When amorphous SnO2-ZnO-HfO2 (27 mol% ZnO and 7 mol% HfO2, balance SnO2) is calculated with r2SCAN+rVV10 (remark: a learned potential made the glass; this method failed its lab check; its conductivities tend to be low), the kAF (T = 300 K) is 0.813 W/(m·K) and the 300 K thermal diffusivity is 0.321 mm²/s.